- amorphous InGaZnO4 of low density (4.75 g/cm³), O atom (bonded to 1 In and 3 Zn; 3.31 Å from the defect) at interstitial H (charge -1; as H on metal; nearest metals Ga at 1.6 Å, In at 2.3 Å, Zn at 2.7 Å, Ga at 3.0 Å and Ga at 3.0 Å): r²SCAN (remark: such values missed their lab check; a learned potential made the glass; usually not the lowest form at this charge; includes a lasting rearrangement of the glass) quadrupole coupling C_Q of ¹⁷O 2.98 MHz, field-gradient asymmetry η 0.22